## HF-assisted hydrolysis of the Si–O bond in Si(CH$_3$)(OH)$_2$-OSiH$_3$ (a low-k organosilicate cluster model) in aqueous solution, 3 further explicit waters, etchant at 1 mol/L, direct path with no adduct
B3LYP-D4/C-PCM results
remark: this method missed its lab check
ΔG at 25 °C from the lower to the upper of the two points defining the ωB97M-V barrier: 103.5 kJ mol⁻¹